## orthorhombic ordered Hg0.75Zn0.25S [Amm2], 2 GPa
PET-OMat-S (machine-learned potential) results
lowest optical phonon at the zone centre (negative if imaginary): 21.41 cm⁻¹

## tetragonal NbIrCo2 [P4/mmm], -1.6% biaxial strain parallel to (110)
HSE06 hybrid DFT results
lowest optical phonon at the zone centre (negative if imaginary): 166.4 cm⁻¹